amorphous InGaZnO4 (cooled at 3 K/ps), O atom (bonded to 1 In, 2 Ga and 1 Zn at 1.84 to 2.39 Å), defect-free, quenched sample 1 by LAK on r2SCAN geometries (remark: such values missed their lab check; a learned potential made the glass) → ¹⁷O QCC (C_Q) 3.08 MHz
amorphous In-Ga-Zn oxide (In:Ga:Zn = 2:1:1), O atom (neighbours Ga at 1.87 Å (which has 3 O), Zn at 2.02 Å (4 O), In at 2.22 Å (5 O), In at 2.31 Å (6 O); 2.91 Å from the defect) at interstitial H (charge -1; as H on metal; nearest metals Ga at 1.5 Å, In at 2.3 Å, In at 2.9 Å, In at 3.1 Å and In at 3.3 Å) by LAK on r2SCAN geometries (remark: such values missed their lab check; a learned potential made the glass; usually not the lowest form at this charge; includes a lasting rearrangement of the glass) → ¹⁷O QCC (C_Q) -3.07 MHz, asymmetry ηQ of the quadrupole coupling tensor 0.35